Calculated properties

| compound | system | method | remark | result |
|---|---|---|---|---|
| reaction SiF₂I₂(g) → SiFI₂(g) + F(g) | - | B2GP-PLYP-D3(BJ)//ωB97X-D3(BJ) | not checked against measurements | bond dissociation energy at 0 K 6.37 eV |
| 4H-SiC(0001), with one OH on each top Si atom | removal of one surface atom as Si(g), 0.98 nm² surface cell | RPBE//r2SCAN+rVV10 | not checked against measurements; an upper bound; on the hexagonally stacked one of this polytype's two terraces | removal energy (at the easiest site found, with any ligands taken from the surface) 10.73 eV |